With PET-OMAD-S (machine-learned potential), we obtain for Zn3CdO4 in Pm-3m (remark: doubtful: the cell and its end members may not have kept one structure) an energy of mixing from CdO and ZnO in the Fm-3m structure of 91.17 meV/atom.